Simulation summary

Formula & Space group & Case & Theory & Remark & Result \\
\hline
diamond cubic Si & Fd-3m & K on Si's site, neutral, 1 unpaired electron, K relaxed off the site & HSE06 (partly with r²SCAN force constants) + T-matrix and Boltzmann transport & the same calculation in r2SCAN missed its lab check; leaves out scattering by the defect's spin or reorientation; from a small supercell, whose images affect the defect strongly; rough, as an atom is too loosely held to be harmonic & critical defect concentration for a 10% drop in κ_L at 300 K 1.8e+18 cm⁻³; critical defect concentration for a 50% drop in κ_L at 300 K 3.2e+19 cm⁻³ \\
OsSi & Pm-3m, no. 221 & freestanding 1.91 nm (100) film, 13 atomic planes, top and bottom surfaces terminated by silicon & DFT (r2SCAN) & magnetic here, unlike the bulk, perhaps spuriously & separation of atomic planes 1 and 2 from the top after relaxation 1.481 angstrom; separation of atomic planes 2 and 3 from the top after relaxation 1.441 angstrom; separation of atomic planes 3 and 4 from the top after relaxation 1.500 angstrom \\
sapphire (Al2O3) & - & Mg atom occupying an Al lattice site neighboring a Zr atom occupying an Al lattice site, charge +1, spin 1/2, about C1 symmetry, nucleus: Zr with 6 O at 1.98 to 2.18 Å, part of the defect, 4.33 Å from the atom with the most spin & DD-PBE0 on HSE06 geometries & the isotropic part is numerically unsure by about 3 MHz; the isotropic part lacks core polarization & ⁹¹Zr isotropic hyperfine coupling constant -0.40 MHz \\
Co & P63/mmc & Zr on Co's site at the basal ⟨a⟩ edge dislocation, Burgers vector 1/3⟨11-20⟩, line along ⟨1-100⟩, glide plane (0001), one defect per 8.7 Å of line & r²SCAN on RPBE geometries & this method missed its lab check in other metals; this method wrongly puts fcc cobalt below hcp & E_b to the dislocation, positive if attractive 0.71 eV \\